DFT results

hybrid DFT (HSE06) predicts that a pair made of substitutional N on the O site and an O vacancy defect in monoclinic hafnium oxide (P21/c, monoclinic) (4-fold Hf-coordinated O site (mean distance 2.20 Å) and 3-fold Hf-coordinated O site (mean distance 2.08 Å), total magnetic moment 1 μB for q = 0 and 0 μB for q = -1, metastable configuration for q = -1) has a (−/0) level relative to the valence band maximum of 4.52 eV and a (−/0) level's depth below the conduction band minimum of 1.20 eV.